First-principles data

crystal, functional, remark, W-Cl separation at the saddle point for the dissociating bond [Å], length of the forming Cl-Si bond in the transition state [Å], "ν_imag of the transition state (magnitude, slab frozen) [cm-1]", net atomic Bader charges summed over the adsorbate in the transition state [e], zero-point energy contribution to the forward activation barrier [eV]
conversion of surface-bound WO2Cl2 and Si(CH3)3 into surface-bound WO2Cl and SiCl(CH3)3 on W(110), rev-vdW-DF2, an earlier saddle may be higher, 3.29, 2.53, 172, -1.40, 0.02